First-principles data

[ωB97X-D3(BJ)] gaseous Si(NMe2), name: (dimethylamido)silicon: zero-point energy = 2.264 eV
[r2SCAN+rVV10] NH3 on an a-HfO2 surface with an OH density of 6.7 nm⁻², intact molecule, surface coverage 0.84 nm^-2 (remark: one small patch, and a learned potential made the glass): adsorption-induced deformation energy of the surface = 0.20 eV, ΔE_def of the adsorbate = 0.00 eV, interaction energy between the distorted adsorbate and distorted surface = -1.26 eV, nonlocal correlation contribution to the adsorption energy (dispersion) = -0.18 eV, adsorption ΔZPE = 0.11 eV, highest harmonic wavenumber of the adsorbate = 3579 1/cm
[r2SCAN-D4//ωB97X-D3(BJ)] the gas-phase ion-pair formation e⁻ + Si(NMe2)2 → Si(NMe2)⁺ + NMe2⁻ + e⁻ (remark: not checked against measurements): 0 K thermochemical threshold energy = 9.44 eV
[r2SCAN] low-density amorphous InGaZnO4 (4.75 g/cm³), In atom (bonded to 5 O at 2.02 to 2.22 Å), sample 7, generated by quenching, no defect introduced (remark: such values missed their lab check, which had only other elements; a learned potential made the glass): ¹¹⁵In quadrupolar coupling constant C_Q = -212 MHz, electric field gradient asymmetry parameter = 0.38
[r2SCAN+rVV10] amorphous SiO2 with 4.1 OH per nm², etch step (*O)3SiF + CH3F(g) → (*O)2SiF2 + *OCH3 (CH3F breaking the Si-O back bond), at the Si that starts bonded to F at 1.58, O at 1.60, O at 1.61 and O at 1.63 Å, whose 1.63 Å bond breaks, 1.45 nm² cell (remark: not checked against measurements; one patch of a glass that a learned potential made; one site of one small amorphous model; the reference surface relaxed to a lower form; the surface is metastable, as it has a lower form): reactant adsorption energy (negative if bound) = -0.42 eV, reaction energy ΔEr (product relative to isolated reactants) = -1.45 eV
[rev-vdW-DF2//r2SCAN+rVV10] amorphous Si3N4 with 4.3 NH2 and 4.3 NH per nm², reaction N-H* + Ru(tmm)(CO)3 → N-Ru(CO)3(tmm·H)* (Ru(tmm)(CO)3 = tricarbonyl(trimethylenemethane)ruthenium) at a full inhibitor layer of benzotriazole (bound by benzotriazole + NH2* → C6H4N3* + NH3; 3.4 per nm²), less one molecule per cell,, 1.16 nm² cell (remark: not checked against measurements; from a constrained structure, not a true saddle; its edge-sharing tetrahedra may be unusually reactive; one patch of a glass that a learned potential made; the slab has a lower form; the true top may be higher): ΔETS (vs. separated reactants) = 0.83 eV, activation barrier from the adsorbed state = 1.44 eV, ΔETS, inhibited minus uninhibited surface, each at its best site = 0.44 eV
[r2SCAN-D4/SMD//B3LYP-D4] conversion of NH2OH + Ti(OH)3(NHTi(OH)3) to Ti(OH)3(ONH2) + Ti(OH)3(NH2) in water, non-ionized species at 1 mol·L⁻¹ in pure water, solvent not modeled explicitly (remark: checked against only a few measurements): Gibbs free energy change for the reaction at 25 °C = -110.5 kJ mol⁻¹
[CCSD(T)//ωB97X-D3(BJ)] gaseous TiOCl2, name: dichlorooxotitanium (remark: not checked against measurements): IE_v = 11.87 eV, IP_ad = 11.17 eV, EA_v = 2.08 eV, EA (adiabatic) = 2.39 eV, negative-ion vertical detachment energy = 2.61 eV
[rev-vdW-DF2//r2SCAN+rVV10] otherwise adsorbate-free Si(001)-(2×1), reaction SiH2* → Si* + H2(g) (elimination from an adsorbed fragment; the group's H leaves with one of its own H atoms) bridging the two atoms of one dimer (Si and Si), lateral cell area of 2.36 nm² (remark: not checked against measurements; a higher saddle may lie on the way): barrier height = 1.51 eV, reverse barrier height with respect to the products in their adsorbed state = 0.16 eV, maximum uphill energy along the full pathway through desorption, from any state to any later one = 1.56 eV
[PBE0-D3(BJ)//ωB97X-D3(BJ)] gas-phase dissociation NiCl2(NHMe2) → NiCl2 + HNMe2 (remark: not checked against measurements): BDE(0 K) = 1.42 eV
[PBE0-D3(BJ)//ωB97X-D3(BJ)] gas-phase dissociative ionization e⁻ + OsMe2 → OsMe + CH3⁺ + 2 e⁻ (remark: not checked against measurements): 0 K thermochemical threshold energy = 12.73 eV
[HSE06 on r2SCAN+rVV10 geometries] 2H-phase WSe2 (P63/mmc) with 4.17% Ta-for-W substitution (dopant concentration 6.7×10²⁰ cm⁻³), bulk layered host at its undoped r2SCAN+rVV10 lattice constants, regularly spaced neutral dopants, without spin-orbit effects (remark: this method missed its lab check; the sampled k-points may miss some valleys): optical effective mass of holes m*_opt = 0.788 mₑ, ωp (unscreened) = 1.08 eV
[RPBE] MnP-type NiSi (Pnma), Ag migration by the vacancy mechanism, path: the lowest for long-range travel, on Ni's site, paired with a vacancy of Ni (remark: a rival form or path lies close; not checked against measurements): minimum eigenvalue of ΔPij = Pij(saddle) − ⟨Pij(ground state)⟩, averaged over orientations, P being the elastic dipole tensor (positive for expansion) = 2.0 eV, second-largest eigenvalue of the migration dipole tensor P_sad − ⟨Pgs⟩, ground state averaged over its orientations, positive sign for dilation = 5.7 eV, largest principal value of the saddle-point elastic dipole tensor relative to the orientationally averaged ground-state dipole tensor (positive for lattice expansion) = 7.7 eV
[r2SCAN] amorphous In-Ga-Zn oxide (In:Ga:Zn = 1:3:6), Zn atom (neighbours O at 1.91, 1.91 and 2.06 Å; nearest metal Ga at 2.88 Å; 1.98 Å from the defect) at an O vacancy (charge +1; the missing O was bonded to 1 In, 1 Ga and 2 Zn; nearest metals Ga at 1.9 Å, Zn at 2.0 Å, Zn at 2.3 Å, In at 2.8 Å and Ga at 3.5 Å) (remark: not checked against measurements; a learned potential made the glass; the isotropic part lacks core polarization; this form is never the stable one in HSE06): Fermi contact term a_iso for ⁶⁷Zn = 151 MHz, smallest-magnitude principal component of the zinc-67 hyperfine interaction = 141 MHz, principal ⁶⁷Zn hyperfine coupling constant of intermediate magnitude = 145 MHz, largest-magnitude principal value of the ⁶⁷Zn hyperfine tensor = 165 MHz
[CCSD(T)//PBE0-D3(BJ)] the gas-phase reaction B(NEt2)3 + H2O → B(NEt2)2(OH) + HNEt2 (remark: not checked against measurements): 298 K reaction enthalpy = -28.8 kJ mol⁻¹
[HSE06-D3(BJ)//r2SCAN+rVV10] amorphous Al2O3 with 7.2 OH per nm², reaction [C6H6N]* + MoOF4 → F* + [C6H6N]MoOF3 at a full inhibitor layer of aniline (bound by aniline + OH* → C6H6N* + H2O; 4.5 per nm²), less one molecule per cell,, 1.11 nm² cell (remark: not checked against measurements; from a constrained structure, not a true saddle; one patch of a glass that a learned potential made; the slab has a lower form): ΔETS (vs. separated reactants) = -0.02 eV
[TASK on r2SCAN geometries] F-43m InAs containing 2.8×10²⁰ cm⁻³ of Ge_As defects (1.56% of As sites), non-SOC calculation, ordered array of charge-neutral dopants, undoped r2SCAN+rVV10 cell parameters (remark: the same calculation in HSE06 missed its lab check): theoretical bandgap shift upon doping, measured between the host-like band edges = -0.042 eV
[r2SCAN+rVV10//rev-vdW-DF2] the reaction H2O* + O* → 2 OH* on Al-terminated Al3Ti(110) (remark: the same calculation in rev-vdW-DF2 missed its lab check): ΔE‡ from the separately adsorbed reactants = 0.23 eV
[RPBE ΔSCF on r2SCAN+rVV10 geometries] O(2×1)/Mo(110) with threefold-hollow adsorption at θ_O = 0.5, C atom (bonded to O and 2 C; one of 2 alike) of intact adsorbed acetylacetone (enol), surface coverage 0.89 nm⁻² (remark: not checked against measurements; at best metastable, as a reacted form is lower): core-level C 1s binding-energy shift (relative to C bonded to O and 2 C in gaseous Hacac, 1.31, 1.38 and 1.49 Å from its heavy neighbours, after adding the adsorbate-free surface's work function) = -1.94 eV
[ωB97M-V//ωB97X-D3(BJ)] gas-phase dissociation WCl5(SMe2)⁺ → WCl4(SMe2) + Cl⁺ (remark: not checked against measurements; far from the other functionals): E_diss at 0 K = 7.28 eV
[PBE0-D3(BJ)//ωB97X-D3(BJ)] dissociative attachment of a free electron to an isolated SrCl molecule producing Sr and Cl⁻ (remark: not checked against measurements): 0 K thermochemical threshold energy = 0.83 eV
[RPBE//rev-vdW-DF2] Co(CO) adsorbed on the SiCl-precovered (8.5 nm⁻²), Co/Si-terminated CoSi(100) surface, lateral cell area: 1.17 nm² (remark: the same calculation in rev-vdW-DF2 missed its lab check on clean surfaces; the layer rearranges into a higher form than its reference, and a lower one may exist; the search may have missed a lower arrangement of the layer): ΔEf [Co(s), CH4(g), H2O(g), H2(g) reference] = 1.80 eV, change in adsorption energy relative to the clean surface (positive = weaker binding) = -0.17 eV
[optB88-vdW//r2SCAN+rVV10] clean (0001) facet of Ru, reaction Ru(EtCp)2 → C14H17Ru* + H* (by C-H scission; Ru(EtCp)2 = bis(ethylcyclopentadienyl)ruthenium) at a full inhibitor layer of hexafluoroacetylacetone (enol) (bound by Hhfac → C5HO2F6* + ½ H2; 2.5 per nm²), less one molecule per cell,, slab cell with a surface area of 1.57 nm² (remark: not checked against measurements): ΔETS (vs. separated reactants) = -1.05 eV, activation barrier from the adsorbed state = 0.26 eV, ΔETS, inhibited minus uninhibited surface, each at its best site = 0.62 eV, ΔE_rxn (separated reactants → adsorbed products) = -1.42 eV
[HSE06-D3(BJ)//r2SCAN+rVV10] amorphous form of AlOF, reaction Al* + 3 F* + 3 Ga(NMe2)3(g) → Al vacancy + Al(NMe2)3(g) + 3 GaF(NMe2)2(g) at a top Al atom (originally bonded to 4 F and 2 O), rebuilt surface, 1.39 nm² simulation cell (remark: r2SCAN+rVV10 missed its lab check on which materials etch; one site of one small amorphous model): net reaction energy per atom removed = 6.21 eV